Simulation summary

gas-phase dissociative electron attachment e⁻ + Y(iPr)Cl2 → Y(iPr)Cl⁻ (rearranged) + Cl by r2SCAN-D4//ωB97X-D3(BJ) (remark: not checked against measurements) -> thermochemical threshold E$_{th}$(0 K) 4.62 eV
an adlayer of dmap on Al/Cu-terminated θ-CuAl2(101), 1.41 nm² cell, dmap: 1-dimethylamino-2-propoxide by rev-vdW-DF2 -> Φ(θ = 4.3 nm⁻²) 3.10 eV, Δq$_{Bader}$ per adsorbate (mean, negative for electron gain) at 4.3 nm⁻² -0.87 e
Al(CH3CH(CH2)CH3)2(Me-amd) adsorbed on Al-terminated Ni2Al3(10-11), Me-amd: N,N'-dimethylacetamidinate by rev-vdW-DF2 (remark: this method missed its lab check) -> adsorption energy, with more negative values meaning stronger binding -2.36 eV, ΔE$_{form}$ (ref. Al(s), CH$_4$(g), NH$_3$(g), H$_2$(g)) 6.09 eV
short-circuited NiAl/PbZr$_{0.5}$Ti$_{0.5}$O$_3$/NiAl (001) heterostructure with Ni-terminated NiAl and with PbZr$_{0.5}$Ti$_{0.5}$O$_3$ in the tetragonal P4mm phase, 17 cation planes thick, ending in (Zr,Ti)O2, ordered alloy, CsCl-type NiAl strained to fit the film, abrupt single-domain model, at the interface that the polarization points toward by r2SCAN+rVV10 (remark: not checked against measurements) -> number of contacts per unit area between film Zr and electrode Ni atoms 12.6 per nm², shortest distance from a film zirconium atom to an electrode nickel atom 2.68 Å, mean interfacial bond length between film Zr and electrode Ni 2.68 Å, number of contacts per unit area between film Zr and electrode Al atoms 3.1 per nm², shortest distance from a film zirconium atom to an electrode aluminum atom 3.08 Å, mean interfacial bond length between film Zr and electrode Al 3.08 Å
Cu (Fm$\bar{3}$m, No. 225), random substitution of copper by rhodium, N$_{defects}$/N$_{sites}$ = 2.9/100, static ions, directional average by PBEsol + Kubo-Greenwood -> electrical resistivity in the T → 0 limit 9.6 μΩ cm, specific residual resistivity of the defects ρ$_0$/c 3.3 μΩ cm per % of sites
amorphous indium gallium zinc oxide with an atomic ratio of In:Ga:Zn = 10:1:1, In atom (bonded to 5 O at 2.08 to 2.37 Å), pristine structure from quench run 7 by HSE06 on r2SCAN geometries (remark: such values missed their lab check, which had only other elements; a learned potential made the glass) -> nuclear quadrupole interaction constant C_Q(¹¹⁵In) 231 MHz
Si$_3$Ge in the P-4m2 structure with 1.56% substitution of Ge by Te (1.9×10²⁰ cm⁻³), ordered alloy, periodically repeated neutral dopants, lattice constants fixed at the undoped r2SCAN values, no SOC by r²SCAN (remark: not checked against measurements; its carriers are neither clearly free nor bound; the conduction band edge is ill-defined) -> doping-induced shift of the lowest level of the split conduction band edge -0.136 eV, Bloch spectral weight of the lowest-lying level of the split CB edge 82 %, doping-induced energy shift of the second level from the bottom of the split CB edge manifold 0.235 eV, unfolded spectral weight of the second-lowest component of the split conduction band minimum 11 %
a-Al$_2$O$_3$ (7.2 OH/nm²), C atom (in C2H6Al; bonded to 3 H and Al; one of 2 alike) of the adsorbed product of the step O-H* + AlMe3 → O-AlMe2* + CH4, at a coverage of 0.90/nm² by r2SCAN on r2SCAN+rVV10 geometries (remark: one small patch, and a learned potential made the glass; the surface is metastable, as it has a lower form; the product may have lower forms) -> ground-state q$_{Bader}$(C) -0.71 e, Bader charge of C with the core hole (hole charge included) -1.38 e, adsorbate's uptake of Bader electrons in response to core ionisation (overstates the charge transfer) 0.11, max–min spread in initial-state C 1s chemical shifts among like atoms 0.11 eV